Calculated properties

- a free-standing (001) film of 2 cation layers cut from monoclinic (P21/c) Hf0.5Zr0.5O2, Hf and Zr in alternate planes, with 2 H2O taken up on each face per 27 Å² cell: r2SCAN+rVV10 (remark: not checked against measurements; sensitive to the arrangement of H) absolute electrostatic potential energy difference between the vacuum regions on either side of the slab 0.24 eV, ionization energy shift with respect to the bare film (referenced to the bulk band edge, average of both faces) -1.01 eV
- hydroxylated (101) face of α-cristobalite (SiO2) bearing 4.9 Q³ silanols per nm², etch step (*O)2SiF2 + NH3(g) → (*O)SiF2(NH2) + *OH (NH3 breaking the Si-O back bond; once the site has reacted with 1 HF), 1.63 nm² cell: r2SCAN+rVV10 (remark: charges from the smooth valence density) q_Bader(reacting Si) at the TS 3.24 e, q_Bader(reacting O) at the TS -1.53 e, q_Bader(reacting N) at the TS -1.60 e, q_Bader(reacting H) at the TS 0.62 e
- a-InGaZnO4 obtained at a quenching rate of 270 K ps⁻¹, O atom (bonded to 1 In, 1 Ga and 2 Zn; 3.63 Å from the defect) at an O vacancy (charge 0; the missing O was bonded to 2 In and 1 Ga; nearest metals Ga at 1.1 Å, In at 2.0 Å, In at 3.0 Å, Zn at 3.2 Å and In at 3.6 Å): HSE06 on r2SCAN geometries (remark: such values missed their lab check; a learned potential made the glass; includes a lasting rearrangement of the glass; the sign means little, as η is near 1) oxygen-17 quadrupolar coupling C_Q 2.97 MHz
- wurtzite GaN with Gd on 8.33% of the cation sites, (0001) film at +1% biaxial strain, one quasi-random Ga44Gd4N48 cell, single domain: PBEsol (remark: not checked against measurements) elastic modulus C11 289 GPa, elastic modulus C12 115 GPa, elastic modulus C13 98 GPa, elastic modulus C33 301 GPa, elastic modulus C44 83 GPa
- wurtzite AlN [P6_3mc, no. 186], interstitial As diffusion, path: the lowest for long-range travel, charge -1: PBEsol (remark: a rival form or path lies close; not checked against measurements) activation volume for migration (positive when the barrier increases with pressure) 0.9 Å^3, dE_m/dε for in-plane biaxial strain, (001) plane (ε > 0 in tension) -71 meV/%, (∂E_m/∂ε)_min over orientations, uniaxial stress along [100], tension positive -72 meV/%, upper limit over orientations of the slope of hopping barrier versus tensile strain, uniaxial loading along [100] 69 meV/%
- a-InGaZnO (In:Ga:Zn = 1:1:2), O atom (bonded to 1 Ga and 2 Zn; 2.50 Å from the defect) at interstitial H (charge -1; as H on metal; nearest metals Zn at 1.7 Å, In at 2.0 Å, Zn at 2.5 Å, Ga at 3.1 Å and Zn at 3.1 Å): LAK on r2SCAN geometries (remark: such values missed their lab check; a learned potential made the glass; usually not the lowest form at this charge) oxygen-17 quadrupolar coupling C_Q 4.74 MHz
- single Mn atom on freestanding pristine monolayer 1H-TaS2: RPBE on rev-vdW-DF2 geometries (remark: the same calculation in r2SCAN+rVV10 missed its lab check) binding energy at the global-minimum site with respect to the free atom, positive if bound 2.99 eV, E_TS − E_free atom for penetration through the sheet 0.32 eV
- single gas-phase pair of neutral Xe and Au atoms, lowest electronic state found, relative to the separate atoms: scalar-relativistic LDA (remark: not checked against measurements) V(r = 2.6 Å) -0.400 eV, V(r = 2.8 Å) -0.448 eV
- AlH(acac) adsorbed on the Rh(111) surface, acac: acetylacetonate: r2SCAN+rVV10//rev-vdW-DF2 (remark: the same calculation in rev-vdW-DF2 missed its lab check; the slab's lower magnetic state isn't used) formation energy taking Al(s), CH4(g), H2O(g) and H2(g) as the reference states 1.52 eV
- amorphous Al3O3N, one H2O molecule: r2SCAN+rVV10 (remark: not checked against measurements; a learned potential made the glass; for the intact gas, which may also react with the glass) incorporation energy at the lowest-energy site (relative to the isolated gas species, negative if bound, median of 5 supercells) -0.22 eV, median solution energy over 5 cells with zero-point correction (most favourable site in each, relative to the free gas, negative if bound) -0.09 eV
- interstitial oxygen at an asymmetric 77° grain boundary in hexagonal close-packed ruthenium, boundary planes (9 -5 -4 -3)/(-3 8 -5 -7), site ranked 60 of 116 from the most stable by a learned potential, 1.09 solute atoms per nm²: PBEsol (remark: not checked against measurements) binding energy relative to the solute's most stable bulk Ru site, negative when bound -0.69 eV
- MoF3* → MoF2* + F* on the Si-terminated tetragonal MoSi2(112) surface: harmonic transition-state theory on optB88-vdW//rev-vdW-DF2 (remark: the same calculation in rev-vdW-DF2 missed its lab check on barriers; the surface itself rearranges; further bonds break past the saddle) log10 of the reverse rate constant in s⁻¹ at 300 °C, per site at unit coverages 7.8
- reaction MoCl4I(g) → MoCl4(g) + I(g): r2SCAN-D4//ωB97X-D3(BJ) (remark: not checked against measurements) bond dissociation energy at 0 K 0.84 eV
- Al2O3 (amorphous, bare surface), C atom (in C2H6Al; bonded to 3 H and Al) of reacted AlMe2Cl (split into C2H6Al (on Al and O) and Cl (on Al)), coverage 0.90 per nm²: PBEsol ΔSCF on r2SCAN+rVV10 geometries (remark: not checked against measurements; one small patch, and a learned potential made the glass; other products may be lower) C 1s binding energy shift relative to C bonded to 3 H and Al in gas-phase AlMe2Cl -0.34 eV
- amorphous SiBCN containing 8 atomic percent hydrogen (modeled as Si28B24N54C8H10), reaction Si-N + H2O → Si-OH + H-N of one molecule with one Si-N bond, at one 1.84 Å bond picked for a low transition state, with the attacked Si bonded to 4 N, and the leaving N to 3 Si at angles of 108° and 129° to the bond: r2SCAN+rVV10 (remark: this method missed its lab check on reaction energies; the glass is a bond-switching model; this glass's gap and easiest reactions may be those of defects) Gibbs free energy of reaction at 25 °C with each gas at 1 bar -1.57 eV, Gibbs free energy of reaction at 400 °C with each gas at 1 bar -0.94 eV, Gibbs free energy of reaction at 900 °C with each gas at 1 bar -0.14 eV
- aqueous oxidation of the Si-Si bond of SiH-Si at a corner of a ten-atom cage cut from silicon and capped with H, as on a (111) face (a cluster model of silicon) by peracetic acid, 3 further explicit waters, etchant at 1 mol/L, one-step oxidation: ωB97M-V/SMD//B3LYP-D4 (remark: this method missed its lab check) effective activation Gibbs energy at 25 °C (maximum rise above the lowest preceding minimum, reactants included) 121.4 kJ mol⁻¹, log10 of the reaction rate per bond in 1/s from the Eyring equation at 25 °C with 1 M etchant -8.5, log10 of the dilute-limit bimolecular TST rate constant per bond in M⁻¹ s⁻¹ at 25 °C -8.5
- (0001) generalized stacking fault at a displacement of ½ × 1/3[1-100] in random hcp Ti0.833Al0.167, without segregation: r²SCAN (remark: not checked against measurements; a lower, probably false magnetic state was set aside; this method probably overstates the magnetism) γ_GSF 292 mJ/m²
- gaseous tris(dimethylamido)aluminium (Al(NMe2)3), Al atom (bonded to 3 N), isolated molecule: RPBE ΔSCF on r2SCAN+rVV10 geometries (remark: its lab check passed, but lacked some of these elements) E_B(Al 2p3/2) − E_B(Al 2p3/2 of Al bonded to 3 Cl in gas-phase AlCl3) -3.79 eV
- HF-adsorbed GaAs(110) (surface density 2.2 HF nm⁻², no preadsorbed species), removal of one surface atom as AsF3(g), 1.35 nm² cell: rev-vdW-DF2//r2SCAN+rVV10 (remark: not checked against measurements; an upper bound) minimum removal energy over the sites sampled, any ligands coming from the surface 3.97 eV
- amorphous HfO2 with 6.7 OH per nm², C atom (bonded to 3 H and N; one of 3 alike) of intact adsorbed NMe3, coverage 0.84 per nm²: PBEsol ΔSCF on r2SCAN+rVV10 geometries (remark: its lab check passed, but had no case like this; one small patch, and a learned potential made the glass) carbon 1s ionisation energy referred to the adsorbate-free surface's vacuum level after calibration against a single measured line 290.26 eV
- single tin adatom on the hydrogen-terminated (111) surface of silicon (one hydrogen atom per top-layer atom), unreacted with the surface: PBEsol (remark: the same calculation in r2SCAN+rVV10 missed its lab check; the program warned about an electronic state) adatom binding energy E_b, free-atom reference (positive = bound) 1.00 eV
- adsorbed H2O on Sc–Si-terminated ScSi(010) (lattice constants ordered c < a < b): r2SCAN+rVV10//rev-vdW-DF2 (remark: the same calculation in rev-vdW-DF2 missed its lab check) adsorption energy (negative values indicate binding) -0.93 eV
- one Cu atom adsorbed on the Ir(111) slab with an applied equibiaxial tensile strain of 3%: transition-state theory on RPBE with r2SCAN+rVV10's prefactor (remark: not checked against measurements) hop frequency per pathway in the easiest direction at 25 °C 1.3e+10 s⁻¹, hop frequency per pathway in the easiest direction at 100 °C 3.6e+10 s⁻¹
- Sc-substituted wurtzite AlN (41.7% cation-site substitution), (0001) film at +2% biaxial strain, one quasi-random Al28Sc20N48 cell, uniform polarization reversal through the layered hexagonal structure: LDA spontaneous polarization P_s (half the switched charge along c) 66.6 μC/cm²